Simulation summary

* Sr3CaTl12 in Im-3m: r2SCAN meta-GGA volume 29.7 Å³/atom
* K2PtI4 in #123: r2SCAN meta-GGA net moment 0.00 μB/atom
* Sc2AsSe in #166: r2SCAN meta-GGA density 4.94 g/cm³, energy above competing phases 6 meV/atom, cohesive energy 5.12 eV/atom, states at Fermi level 0.42 per eV per atom
* PtZnSb in #216: r2SCAN meta-GGA volume 19.8 Å³/atom